Computed values

compound; space group; case; functional; net μ_spin per cell [Bohr magnetons]; highest spin magnetic moment among all atomic sites [Bohr magnetons]
La3NTe3; C2/m, no. 12; phosphorus dopant on a tellurium site (next to 5 La and 1 Te), doped with 5.56% phosphorus; r2SCAN; 1; 0.377